W2N in I41/amd, randomly placed Al atoms on W sites, 12.0 per 100 lattice sites, or 18% of the W sites
functional: r2SCAN on PBEsol geometries
DOS at E$_F$: 0.38 states/(eV atom)

β-Si3N4(0001) with 6.0 NH2 and 6.0 NH per nm², reaction N-Si(SiCl3)Cl2* + NH3 → N-Si(SiCl3)Cl(NH2)* + HCl (co-reactant's ligand exchange; following N-H* + Si2Cl6 → N-Si(SiCl3)Cl2* + HCl; the grafted Si is bonded to one NH of the surface; SiCl3 = trichlorosilyl), 1.50 nm² cell
functional: r2SCAN+rVV10
remark: not checked against measurements
adsorption energy prior to reaction, negative for binding: -0.59 eV
reaction energy from separated reactants to separated products: 0.40 eV
E$_{rxn}$ at the most stable site found (separated products vs. separated reactants): 0.25 eV
reaction energy ΔE, separated reactants → adsorbed products (before desorption): 0.00 eV
energy required to desorb the gaseous product: 0.40 eV

hydroxylated monoclinic ZrO$_2$(-111) surface bearing 4.5 bridging OH/nm², after 1.5 OH/nm² were substituted by Br, 1.33 nm² supercell
functional: r2SCAN+rVV10
total number of ruptured back bonds in the cell: 0.0

TS2 for cleavage of the Si–O bond of the SiO$_2$ model cluster SiF$_3$-OSi(OH)$_3$ by HF in water, 3 further explicit waters, etchant at 1 mol/L, associative path; at this point: Si-O forms and H transfer
functional: B3LYP-D4/C-PCM
Si–O distance to the leaving group: 1.712 Å
imaginary frequency (absolute value): 54 1/cm
length of the partially formed Si-O bond: 2.644 Å
angle of the bond being formed to the leaving-group bond: 77 degrees

YIrGe in Pnma, r2SCAN structure, axes b < a < c
functional: LAK
specific Sharvin conductance, (001) plane: 0.218 ×10¹⁵ S/m²
specific Sharvin conductance, (100) plane: 0.200 ×10¹⁵ S/m²
specific Sharvin conductance, (010) plane: 0.272 ×10¹⁵ S/m²
specific Sharvin conductance, (110) plane: 0.257 ×10¹⁵ S/m²
specific Sharvin conductance, (101) plane: 0.216 ×10¹⁵ S/m²
specific Sharvin conductance, (011) plane: 0.281 ×10¹⁵ S/m²

α-AlF$_3$(01-12) with an added AlF$_3$ monomer, reaction Al(acac)2* + F* → AlF(acac)2(g) at the added Al atom (originally bonded to 5 F), 1.92 nm² supercell
functional: r2SCAN+rVV10
remark: not checked against measurements; a state may be metastable
etch product desorption energy: 3.78 eV

single gas-phase pair of neutral Ar and Zr atoms, pair energy minus the sum of the isolated-atom energies, lowest state found
functional: scalar-relativistic Hartree-Fock
remark: not checked against measurements
interaction energy ΔE$_{int}$ at 0.25 Å: 7853.2 eV
interaction energy ΔE$_{int}$ at 0.3 Å: 5162.9 eV
interaction energy ΔE$_{int}$ at 0.35 Å: 3605.1 eV
interaction energy ΔE$_{int}$ at 0.4 Å: 2554.5 eV
interaction energy ΔE$_{int}$ at 0.45 Å: 1815.1 eV
interaction energy ΔE$_{int}$ at 0.5 Å: 1328.9 eV

amorphous mixed oxide of indium, gallium and zinc in the atomic proportions 1:1:4, Zn atom (bonded to 4 O; 3.83 Å from the defect) at interstitial H (charge -1; as a hydroxyl; nearest metals Zn at 2.4 Å, Zn at 2.5 Å, Ga at 2.5 Å, Ga at 2.8 Å and In at 3.2 Å)
functional: DFT (r2SCAN)
remark: not checked against measurements; a learned potential made the glass; it may ionize in a larger cell; metals trap two of the electrons, and in HSE06 such forms are almost never as stable as charge +1; includes a lasting rearrangement of the glass; without the cell's charged background, about 0.2 eV higher per unit of positive charge; with the core hole its sign may differ
initial-state contribution to the Zn 1s binding energy shift from the average over Zn atoms in the defect-free film: -0.01 eV
initial-state contribution to the Zn 1s binding energy shift, referenced to the same atom with no defect present: 0.06 eV